DFT results

Ti2Nb2Mo2CoCu (space group P-4m2) by optB88-vdW (remark: doubtful: the smearing may have much effect on the result) → magnetization M 0.00 μB per atom
orthorhombic La₃Cu₂Sn₂(100) slab (space group Immm, no. 71), thickness t = 4.4 Å by r2SCAN → magnetization M 0.12 μB per atom
MnCoPtGa, thin film exposing the (110) face, approx. thickness 8 Å, Ir instead of the outermost Co by HSE06 → magnetization M 1.32 μB per atom
orthorhombic MoInO₄(010) slab (space group Cmmm, no. 65), thickness t = 10.2 Å by GAM → magnetization M 0.17 μB per atom
trigonal KCrS₂(101̄0) slab (space group P3̄m1, no. 164), thickness t = 6.2 Å by HSE12 → magnetization M 0.75 μB per atom
monoclinic AgNiO₂ (space group C2/c, no. 15) by r2SCAN → magnetization M 0.25 μB per atom
TiFePt2, (100) film, about 8 Å thick ({110} on the underlying tetragonal axes), with Ru for the outermost Fe by PBEsol → magnetization M 0.32 μB per atom
orthorhombic Ti₂Cu₃Al (space group Cmmm, no. 65) by TASK → magnetization M 0.34 μB per atom
monoclinic Ru₄Ag₂CuNi₅ (space group Cm, no. 8) by r2SCAN → magnetization M 0.80 μB per atom
trigonal MnFe₂Ni (space group P3m1, no. 156) by HSE06 → magnetization M 2.69 μB per atom
tetragonal Fe₂ZnAl(100) slab (space group I4̄m2, no. 119), thickness t = 3.6 Å by vdW-DF2 → magnetization M 1.06 μB per atom
RbK2OsO4 (space group I-4m2), (100) surface, 15.8 Å film by PBEsol → magnetization M 0.12 μB per atom
Pt₃Ni, thin film exposing the (100) face, ~8 Å thick by PBEsol → magnetization M 0.31 μB per atom
L10 CoNi(110) slab (space group P4/mmm, no. 123), thickness t = 5.1 Å by LDA → magnetization M 1.22 μB per atom
tetragonal VRu₄Ge₃(100) slab (space group I4/mmm, no. 139), thickness t = 4.2 Å by r2SCAN → magnetization M 0.00 μB per atom
OsO2Cl2 (space group I4/mmm) by HISS → magnetization M 0.22 μB per atom
tetragonal Mo₂VO₆(001) slab (space group P4₂/mnm, no. 136), thickness t = 12.5 Å by HSE06 (remark: doubtful: the cell's symmetry or starting geometry may have kept it from a lower structure) → magnetization M 0.19 μB per atom
SrRh2O6 (space group P-31m), (11-20) surface, 10.4 Å film by HSE06 → magnetization M 0.22 μB per atom
tetragonal Tl₂MnSiSe₄(100) slab (space group I4̄2m, no. 121), thickness t = 7.9 Å by r2SCAN (remark: not the ground state) → magnetization M 0.62 μB per atom
tetragonal Co₅CuGa₄(110) slab (space group P4/mmm, no. 123), thickness t = 8.0 Å by PBEsol → magnetization M 0.22 μB per atom
Ni9Hf4Ti5 (space group P31m) by PBEsol → magnetization M 0.05 μB per atom
VO₂, thin film exposing the (110) face, approx. thickness 13 Å, Se instead of the outermost O by r2SCAN → magnetization M 0.38 μB per atom
orthorhombic Rh₃Ni(110) slab (space group Pmmm, no. 47), thickness t = 6.5 Å by r2SCAN → magnetization M 0.79 μB per atom
SrNiTeO6 (space group P312), (11-20) surface, 5.0 Å film by LDA+U+SOC → magnetization M 0.22 μB per atom
orthorhombic Ni₅Ge(110) slab (space group Cmme, no. 67), thickness t = 4.0 Å by BEEF-vdW → magnetization M 0.32 μB per atom
BaTiNiAs2 (space group I-4m2), (100) surface, 12.0 Å film by vdW-DF-cx → magnetization M 0.10 μB per atom
monoclinic V₂IrTe₆(110) slab (space group C2/m, no. 12), thickness t = 7.7 Å by PBEsol → magnetization M 0.00 μB per atom
cubic HfNbMnCo (space group F4̄3m, no. 216) by TASK → magnetization M 0.60 μB per atom
trigonal Co₂BiO₆(112̄0) slab (space group P3̄1m, no. 162), thickness t = 7.3 Å by r2SCAN → magnetization M 0.56 μB per atom
tetragonal Mg₃MnO₄(100) slab (space group I4/mmm, no. 139), thickness t = 10.6 Å by HSE12 (remark: not the ground state) → magnetization M 0.62 μB per atom
fcc Ni(110) slab, thickness t = 7.3 Å by r2SCAN → magnetization M 0.74 μB per atom
monoclinic LaY₂Fe₄Ni₅ (space group C2, no. 5) by BEEF-vdW → magnetization M 0.82 μB per atom